Computed values

Crystal; System; Theory; Remark; Energy change on desorption of the gaseous product [eV]
hydroxylated monoclinic HfO2(-111), with 2.3 terminal OH, 2.3 bridging OH and 2.3 H2O per nm²; etch step *Hf + *OH + HF(g) → *Hf-F + H2O(g) (HF turning OH into H2O), 1.31 nm² cell; rev-vdW-DF2//r²SCAN+rVV10; "not checked against measurements; a better way to the gas may need less"; 1.01